We ran r2SCAN on the (10-11) surface of BaAl2Ti2O8 (P-3) (4.1 Å film) and found that its E_surf is 0.86 J/m².

We ran PBEsol on a (010)-oriented silicon carbide surface (Amm2, orthorhombic) (t_film = 6.3 Å) and found that its E_surf is 2.53 J/m². Experimentally, SiC (hexagonal, P63mc) has a mean surface energy of 3 J/m².

We ran MEAM (force field) on the (100) surface of Fe5Pd7 (C2/m) (13.2 Å film) and found that its E_surf is 2.16 J/m².

When the (001) surface of TaAlB (Cmcm) (7.7 Å film) is calculated with PET-OMAD-S (machine-learned potential), the E_surf is 2.76 J/m².

We ran r2SCAN+SOC on a (010)-oriented BaAg₂AlSe₄ surface (I222, orthorhombic) (t_film = 10.7 Å) (remark: doubtful: it includes the strain energy of another functional's geometry) and found that its E_surf is 0.37 J/m².

We ran PBEsol on a (100)-oriented NpAsTe surface (P4/nmm, tetragonal) (t_film = 4.1 Å) and found that its E_surf is 0.82 J/m².

We ran GAM on a (100)-oriented CaCoMnGe₂ surface (I4̄m2, tetragonal) (t_film = 3.9 Å) (remark: doubtful: it includes the strain energy of another functional's geometry) and found that its E_surf is 0.85 J/m².

We ran LDA on the (010) surface of Cd3HgSe4 (Pmn21) (14.9 Å film) and found that its E_surf is 0.32 J/m².